{"compound": "amino-functionalized HfO2(001) (monoclinic phase, μ-NH2 coverage 3.8/nm², μ-OH coverage 3.8/nm²)", "system": "reaction O-H* + HfCl4 → O-HfCl3* + HCl at a full inhibitor layer of butanethiol (bound by BuSH + NH2* → C4H9S* + NH3; 3.8 per nm²), A = 1.06 nm², P = 10 Pa", "method": "transition-state theory on HSE06-D3(BJ)//r2SCAN+rVV10", "remark": "not checked against measurements; from a constrained structure, not a true saddle; other bonds change too; the slab has a lower form; the top is only an upper limit; the top may be a constrained point on the way into the layer; with estimated vibrations", "log10 of the site-normalised net rate (s⁻¹) at 150 °C, parallel reactions not considered": -1.7, "log10 of the site-normalised net rate (s⁻¹) at 250 °C, parallel reactions not considered": -1.5, "log10 of the site-normalised net rate (s⁻¹) at 350 °C, parallel reactions not considered": -1.4}